| formula | space group | system | theory | surface energy γ [J/m^2] |
|---|---|---|---|---|
| Y2Zn15Ga2 | R-3m | (01-11) face | DFT-r2SCAN | 1.13 |
| LiZr2S4 | Fd-3m | (311) surface | r2SCAN+rVV10 | 0.85 |
| CaAgAs | Pnma | (101) surface | DFT-r2SCAN | 0.81 |
| Zn2GaO2N | Cmc21 | (130) surface | DFT-r2SCAN | 1.37 |